DFT results

compound, space group, case, method, remark, result
alpha-Al2O3, R-3c, "S on O's site, neutral, 1e20 defects/cm³, averaged over directions", PBEsol (partly with r2SCAN force constants) + T-matrix and Boltzmann transport, the same calculation in r2SCAN missed its lab check, "lattice thermal conductivity (T = 300 K, boundary mean free path Λb = 20 nm) 10.9 W/(m·K); lattice thermal conductivity (T = 300 K, boundary mean free path Λb = 100 nm) 17.7 W/(m·K); lattice thermal conductivity (T = 300 K, boundary mean free path Λb = 1000 nm) 26.2 W/(m·K)"
low-density amorphous InGaZnO4 (5.24 g/cm³), -, "O atom (bonded to 1 In and 2 Ga; 2.85 Å from the defect) at an O vacancy holding two H (charge +2; as one H on metal and a hydroxyl; the missing O was bonded to 2 Ga and 2 Zn; nearest metals Ga at 1.8 Å, Ga at 1.9 Å, Zn at 2.6 Å, Zn at 3.4 Å and Zn at 3.6 Å)", r²SCAN, "not checked against measurements; a learned potential made the glass; includes a lasting rearrangement of the glass; without the cell's charged background, about 0.2 eV higher per unit of positive charge; with the core hole its sign may differ", "initial-state O 1s core-level binding energy shift relative to the O average in the defect-free film 0.34 eV; initial-state contribution to the O 1s binding energy shift, referenced to the same atom with no defect present -0.13 eV"
Mo3Al, Pm-3n, "interstitial F, under 1 bar of F2, if no compound forms", r2SCAN+rVV10 on rescaled r2SCAN geometries, not checked against measurements, base-10 logarithm of the solid solubility of fluorine at 100 °C in atoms per matrix atom -18.4; base-10 logarithm of the solid solubility of fluorine at 400 °C in atoms per matrix atom -12.0; base-10 logarithm of the solid solubility of fluorine at 800 °C in atoms per matrix atom -8.9
amorphous In-Ga-Zn oxide (In:Ga:Zn = 1:3:2), -, "Zn atom (bonded to 4 O; 2.74 Å from the defect) at interstitial H (charge -1; as a hydroxyl; nearest metals Ga at 2.4 Å, Zn at 2.5 Å, Zn at 2.5 Å, Zn at 2.7 Å and Ga at 2.7 Å)", r²SCAN, "such values missed their lab check; a learned potential made the glass; metals trap two of the electrons, and in HSE06 such forms are almost never as stable as charge +1; includes a lasting rearrangement of the glass; the sign means little, as η is near 1", ⁶⁷Zn NMR quadrupolar coupling parameter C_Q 8.4 MHz; ηQ 0.90
"Sc-doped m-ZrO2 (P21/c), 12.5 cat% Sc, with 3.12% compensating O vacancies", -, "zero stress, one Zr28Sc4O62 special quasirandom structure (SQS)", r2SCAN+rVV10, -, Sc effective coordination number 6.1; mean bond length at Sc sites 2.124 Å; Zr effective coordination number 6.5; mean bond length at Zr sites 2.134 Å; O effective coordination number 3.4; mean bond length at O sites 2.135 Å
gas-phase dissociative ionization e⁻ + Zn(NHMe)2 → Zn(NHMe)⁺ + NHMe + 2 e⁻, -, -, ωB97M-V//ωB97X-D3(BJ), not checked against measurements; a ground state's spin is unsure, thermodynamic threshold energy at 0 K 10.99 eV
hydroxyl-covered monoclinic HfO2(-111) with OH densities of 2.3 nm⁻² (terminal) and 2.3 nm⁻² (bridging), -, "N atom (bonded to H and 2 C, and to Hf of the surface; donating an H bond to O) of intact adsorbed HNMe2, surface coverage 0.76 nm⁻²", PBEsol ΔSCF on r2SCAN+rVV10 geometries, "its lab check passed, but had no case like this", "EB(N 1s) (adsorbate-free surface E_vac = 0, calibrated to one experimental line) 404.62 eV"
H at the (10-12)[1-210] symmetric tilt grain boundary in hcp Ru, -, "interstitial, 5.84 solute atoms per nm²", r2SCAN + Landauer transport, this method missed its lab check on pure metals' clean boundaries; may not be converged, segregation-induced change in GB specific resistance 0.001 fΩ m²; RA product 0.545 fΩ m²; mean electron reflectivity 48.7 %; ballistic Landauer conductance per unit area 0.8936 ×10¹⁵ S/m²
HfBr4 adsorbate on a clean TiN(100) substrate, -, "non-dissociative adsorption, θ = 0.86 nm⁻²", vdW-DF2, the same calculation in r2SCAN+rVV10 missed its lab check, Ead (negative values indicate attraction to the surface) -2.57 eV
polar orthorhombic (Pca21) ZrO2 with Al on 6.25% of the cation sites and compensating vacancies on 1.56% of the O sites, -, "(111) film at 0% biaxial strain, one quasi-random Zr30Al2O63 cell, single domain, axis 1 the long one and 3 along the polarization as counted from fluorite", r2SCAN+rVV10, not checked against measurements, elastic modulus C11 317 GPa; elastic modulus C22 380 GPa; elastic modulus C33 389 GPa; elastic modulus C23 131 GPa; elastic modulus C13 101 GPa; elastic modulus C12 125 GPa
beta-silicon nitride, -, "complex formed by a C-on-Si substitution and a Ge-on-Si substitution, charge -2, C1 symmetry, atom: the defect's C, with 3 N and 1 Si as neighbours", r²SCAN, further local modes may be missing, "single-atom spring constant k_max along the stiffest direction with all other atoms clamped 31.4 eV/Å²; second-largest eigenvalue of the single-atom Hessian (all other atoms frozen) 29.1 eV/Å²; on-site IFC (softest axis, other atoms fixed) 19.9 eV/Å²"
cubic rhodium metal, #225, "freestanding 1.1 nm (111) film, slab of 5 atomic layers, ordered Cl adlayer (8 atoms/nm²) on the top surface, 300 K, transport along [10-1]", r²SCAN, not checked against measurements; the adsorbed atoms are so close that they probably repel and overlap, ballistic electrical conductance per unit transverse length 21.5 G₀/nm; Sharvin conductance per unit cross section GSh/A 1.52 ×10¹⁵ S/m²; ballistic conductance per unit area normalised by its bulk value 0.657; conductivity relative to bulk at the same constant relaxation time 0.439
the reaction SiBrCl* → SiBr* + Cl* on Si-terminated tetragonal MoSi2(112), -, -, rev-vdW-DF2, -, "TS Cl···Si distance (bond cleavage) 2.31 Å; rigid-slab imaginary frequency at the first-order saddle point, given as a positive number 62 cm⁻¹; net Bader charge of the adsorbate at the transition state -0.39 e; zero-point energy contribution to the forward activation barrier -0.02 eV"
gas-phase reaction Ru(cymene) + Si(OH)4 → RuH(OSi(OH)3)(cymene), -, "second reactant: a molecular model of a silanol, in a model with no Si-H; surface modeled: silica; cymene: p-cymene", ωB97X-D3(BJ), -, Hirshfeld charge on Ru in the product 0.40 e
porous carbon-doped oxide (SiCOH) with a methyl-to-silicon ratio of 2:3 (Si27C18O45H54 supercell), -, "reaction Si-CH3 + HCl → Si-Cl + CH4 of one molecule with one Si-CH3 bond, at one 1.84 Å bond picked for a low transition state, with the attacked Si bonded to O at 1.61, O at 1.63, O at 1.63 and C at 1.84 Å, and the leaving C to 3 H and 1 Si at angles of 111°, 111° and 112° to the bond", r2SCAN+rVV10, this method missed its lab check on reaction energies; the glass is a bond-switching model, "reaction energy (relative to the gas-phase molecule and pristine glass, by-product in the gas phase, negative if exothermic) -1.09 eV"
the aqueous reaction H2O + Al(OH)2(OAl(OH)2(H2O))(H2O) → Al(OH)3(H2O) + Al(OH)3(H2O), -, "undissociated molecules at 1 mol/L in pure water, no explicit solvent", r2SCAN-D4/SMD//B3LYP-D4, checked against only a few measurements, ΔrG(25 °C) 42.8 kJ/mol
SiGe (space group F-43m) doped with 3.7×10²⁰ cm⁻³ P occupying 1.56% of the Ge sublattice, -, "ordered-alloy model without spin-orbit coupling, periodic arrangement of neutral dopant atoms, undoped bulk r2SCAN cell dimensions", LAK on r2SCAN geometries, the same calculation in HSE06 missed its lab check, rigid-band conductivity effective mass of the pure host at the same free-electron density 0.338 m_e; unscreened intraband plasma energy ħω_p of the dopant-free host with the Fermi level rigidly shifted to the same electron density 1.22 eV
"AlN (wurtzite), Be content 4.17% and Sn content 4.17% of cation sites", -, "zero stress, one Al44Be2Sn2N48 special quasirandom structure (SQS)", HSE06, -, clamped static relative permittivity perpendicular to the c axis 8.07; static dielectric constant along c at fixed strain 9.48
polar Pca2₁ phase of HfO2 doped with N on 3.12% of anion sites and compensated by vacancies on 1.56% of O sites, -, "(001)-oriented film, +2% biaxial strain, Hf32O61N2 supercell", r2SCAN+rVV10, not checked against measurements, "mean static relative permittivity at constant strain 22.9; static dielectric constant normal to the film at fixed strain 23.3; one third of the trace of the optical dielectric tensor 4.79; ε11^S (static, a = long axis) 20.3; low-frequency dielectric constant along [010], clamped cell 25.2; static k value along the polar c axis at fixed strain 23.3"
amorphous In-Ga-Zn oxide (In:Ga:Zn = 1:1:2), -, "In atom (with a share of the trapped electrons; neighbours O at 2.10, 2.10, 2.19 and 2.21 Å; nearest metal In at 2.78 Å; 2.6 Å from the defect) at an O vacancy holding one H (charge -1; as H on metal; the missing O was bonded to 3 In and 1 Zn; nearest metals Zn at 1.9 Å, In at 2.2 Å, In at 2.6 Å, In at 3.1 Å and Zn at 3.7 Å)", r²SCAN, "such values missed their lab check, which had only other elements; a learned potential made the glass; metals trap two of the electrons, and in HSE06 such forms are almost never as stable as charge +1; includes a lasting rearrangement of the glass", C_Q(¹¹⁵In) 210 MHz; ηQ 0.25
cyclo[C(CHCH3)CHCHCHCH]* → cyclo[C(CHCH2)CHCHCHCH]* + H* on Mo(110), -, -, r2SCAN+rVV10//rev-vdW-DF2, the same calculation in rev-vdW-DF2 missed its lab check, "intrinsic activation energy of the surface step, from the adsorbed reactant 0.30 eV; transition-state energy referenced to the vapour-phase reactant -3.82 eV"
gas-phase reaction Mo(NtBu)2(StBu)2 + H2 → Mo(NtBu)2H(StBu) + tBuSH, -, -, ωB97M(2)//PBE0-D3(BJ), not checked against measurements, 298 K reaction enthalpy 105.2 kJ/mol
"SiO2(101) (α-cristobalite, OCH3 coverage 4.9 nm⁻²)", -, "reaction aniline → C6H6N(CH3)* + H* (in which the surface's O-C bond parts, with what it took from the surface in brackets), 1.63 nm² periodic slab, gas held at 10 Pa", transition-state theory on ωB97M-V//r2SCAN+rVV10, r2SCAN+rVV10 missed its lab check on sticking probabilities; with estimated vibrations, "log10 of the first-order rate constant for reaction of the adsorbed species, in s⁻¹, at 250 °C -19.2"
breaking of the silicon-silicon bond in Si(OH)3-SiH3 (a molecular model of silicon) by the F⁻ ion in water, -, "no further explicit waters, etchant at 1 mol/L, associative path", PBE0-D3(BJ)/SMD//B3LYP-D4, "this method missed its lab check; with so few waters the separated reactants lie too high, so the etchant seems too reactive", "relative Gibbs energy of the pre-reactive complex (25 °C, separated reactants as zero) -47.1 kJ/mol; Gibbs energy of activation Δ‡G for TS1 measured from the isolated reactants (formation of the Si-F bond, 25 °C) -19.7 kJ/mol; relative Gibbs energy of intermediate 1 (adduct, 25 °C, separated reactants = 0) -44.9 kJ/mol; Gibbs free energy of TS2 (Si–Si bond cleavage) relative to the separated reactants at 25 °C -37.6 kJ/mol; ΔG of the second intermediate vs. separated reactants (bond broken, new group bound to the center, 25 °C) -51.1 kJ/mol; G_rel of the 3rd TS (H transfer, T = 25 °C, zero at separated reactants) -52.2 kJ/mol"